| Formula | Symmetry | System | Functional | Result |
|---|---|---|---|---|
| MnSe | R-3m | -2% biaxial strain in the (0001) plane | WC | largest local spin magnetic moment μ_spin 4.150 Bohr magnetons |
| Mg2CdZnTe4 | Pm | - | HSE06@PBE | calculated minimum direct band gap 2.155 eV |